DFT results

interstitial O atom in the vicinity of the a-Al₂O₃/a-SiO₂ interface, amorphous Al₂O₃ layer, 0.9 Å away from interface 2, bonded to 4 aluminum atom(s) when the charge is +2 and 4 when it is -2 by HSE06 (remark: one site in one model; a metastable level; the glass itself may hold the carrier; the defect moves or rebonds away from this site; not converged with the cell's size; this method missed its lab check; includes rebonding) -> vertical charge transition level above the VBM of amorphous Al₂O₃ (charge +1 → 0) 2.14 eV, E_relax after vertical transition (+1 → 0) 1.92 eV, configuration coordinate displacement ΔQ for the +1/0 transition 4.3 amu^½ Å